DFT results

[r2SCAN] La₂CoSn₂ (C2/m, No. 12): N(EF) = 0.32 per eV per atom
[r2SCAN] ZnGa₂O₄ (Imma, No. 74): electron DOS mass mde = 0.26 m₀, effective density of states at the conduction band edge at room temperature = 3.2e+18 cm⁻³, energy separation to the next conduction band = 2.76 eV, hole effective mass = 2.3 m₀, m*_DOS,h = 7.2 m₀, effective density of states for holes at room temperature = 4.9e+20 cm⁻³
[HSE06] Ca4Ag3F12 (Im-3): computed Eg (one spin channel) = 5.13 eV
[r²SCAN+rVV10] Sr₃Au₄Sb₄ (Immm, No. 71): gold 5d occupation number per atom = 9.7, gold 5d band centre (filled states only, Fermi level at zero) = -4.82 eV, antimony 5s occupation number per atom = 1.8, antimony 5s band centre (filled states only, Fermi level at zero) = -9.39 eV, antimony 5p occupation number per atom = 4.0, antimony 5p band centre (filled states only, Fermi level at zero) = -3.09 eV
[r2SCAN] V3Cr4Mn (P4/mmm): electric field gradient Vzz at Mn = -2.30 ×10²¹ V/m², asymmetry parameter η of the Mn EFG tensor = 0.00, magnitude of the Mn quadrupole coupling constant = 18.4 MHz, max. NQR freq. (Mn) = 5.52 MHz
[r²SCAN+U] BaInVF6 (P3m1): pressure coefficient of the band gap dE_g/dP = -5.3 meV/GPa, computed hydrostatic deformation potential of the gap (dE_g/dlnV) = 0.24 eV, computed direct-gap volume deformation potential aV = 0.41 eV, logarithmic derivative of the magnetic moment with respect to volume = 0.01, B = 44.8 GPa
[r²SCAN+U] In2V2O7 (Cm): indium 5s occupation number per atom = 0.5, indium 5s band centre (filled states only, valence band top at zero) = -6.97 eV, indium 5p occupation number per atom = 0.7, indium 5p band centre (filled states only, valence band top at zero) = -5.40 eV, vanadium 3d occupation number per atom = 3.0, vanadium 3d band centre (filled states only, valence band top at zero) = -4.02 eV
[r²SCAN+rVV10] BaGa₂As (Cm, No. 8): CIE L* = 74, redness (a*) = 0.00, CIELAB b* = 0.00, metric chroma C*ab = 1